First-principles data

ZnCu3O4 (space group Pmm2) by r²SCAN+rVV10 -> density of states within about 0.2 eV of the Fermi energy 0.229 states/eV per atom, spin polarisation of the electronic states near the Fermi level 12.70 %, maximum spin magnetic moment on a single atom 0.599 μ_B
ZrRhCoAl (space group F-43m) by HSE06 (remark: not the ground state) -> lowest optical-branch frequency at the BZ center (negative for an imaginary mode) 176.6 cm-1
CdAsS₂Br (space group C2/m, no. 12) by r²SCAN+rVV10+SOC -> atomic volume 23.3 Å³/atom
Al₂TaC₃ (space group P3̄m1, no. 164) by PET-OMat-S (machine-learned potential) -> atomic volume 10.4 Å³/atom
SrN₃I (space group P2₁/m, no. 11) by PBEsol+D3(BJ) -> computed E_g^dir 2.625 eV
Hf2TiTe6 (space group P-3m1), -2% biaxial strain in the (0001) plane by HSE06+D3(BJ) -> density of states within about 0.2 eV of the Fermi energy 0.264 states/eV per atom, E_strain 7.136 meV atom⁻¹, avg. in-plane stress (+ = tension) -2.010 GPa
Fr₂NbSeCl₅ (space group I4mm, no. 107), +3% uniaxial strain along [001] by r2SCAN -> strain averaged over the two transverse directions -0.779 %
GeBi₂Te₄ (space group R3̄m, no. 166), -3.6% uniaxial strain along [1-100], other dimensions held by r²SCAN+rVV10 -> E_strain 11.05 meV atom⁻¹, uniaxial stress (tension positive) -3.134 GPa